near-interfacial Ge_i defect in a heterostructure of HfO2/SiO2 on Si0.75Ge0.25(001) epitaxially strained to Si, 1.4 Å into the amorphous SiO2 from interface 4, the lower (001) face of Si0.75Ge0.25 against SiO2, bonded to 3 O at charge +2, bonded to 1 H + 1 O + 2 Si at charge 0
functional: HSE06
remark: one site in one model; one charge is only metastable; the defect moves or rebonds away from this site; not converged with the cell's size; its depth differs with its charge; this method missed its lab check; includes rebonding
vertical trap level above E_V of Si0.75Ge0.25, charge state +1 → 0: 0.62 eV
structural relaxation energy after vertical charging, q = +1 to q = 0: 2.60 eV
configuration coordinate displacement ΔQ for the +1/0 transition: 33.0 amu^½ Å

near-interface V_Si in a SiO2/Si0.75Ge0.25(110) stack (Si0.75Ge0.25 strained to Si), d_int = 6.5 Å in Si0.75Ge0.25 (interface #2), 1NN shell: 2 Ge, 2 Si
functional: HSE06
remark: one site in one model; one charge is only metastable; a nearby site is lower; a lower state of another sort isn't counted; this method missed its lab check
vertical trap level above E_V of Si0.75Ge0.25, charge state -1 → -2: 1.10 eV
structural relaxation energy after vertical charging, q = -1 to q = -2: 0.17 eV
vertical trap level above E_V of Si0.75Ge0.25, charge state -2 → -1: 0.72 eV
structural relaxation energy after vertical charging, q = -2 to q = -1: 0.21 eV
configuration coordinate displacement ΔQ for the -1/-2 transition: 4.1 amu^½ Å